DFT results

[PET-OMat-S (machine-learned potential)] Mo2V3W3 (010) surface [No. 71], 6.5 Å film: surface energy = 2.94 J m⁻²
[HSE06] InAl3P2Sb2 [R3m], (11-20) surface, 10.5 Å film: surface energy = 0.59 J m⁻²
[r2SCAN] Nb2Ru5Ti3 (110) surface [No. 123], 8.7 Å film: surface energy = 2.45 J m⁻²
[EAM (force field)] MoTa5 (100) surface [No. 12], 14.7 Å film: surface energy = 2.51 J m⁻²
[optB88-vdW] As2BaIr2 (101) surface [No. 139], 15.4 Å film (remark: doubtful: it includes the strain energy of another functional's geometry): surface energy = 1.08 J m⁻²
[optB88-vdW] Au3CuHf2 (110) surface [No. 99], 4.9 Å film (remark: doubtful: it includes the strain energy of another functional's geometry): surface energy = 1.35 J m⁻²
[LAK] cubic boron monoarsenide (110) surface, 16.9 Å film (remark: doubtful: it includes the strain energy of another functional's geometry): surface energy = 1.61 J m⁻²
[HISS] CGe3Sn2 (100) surface [No. 44], 9.7 Å film (remark: doubtful: it includes the strain energy of another functional's geometry): surface energy = 0.60 J m⁻²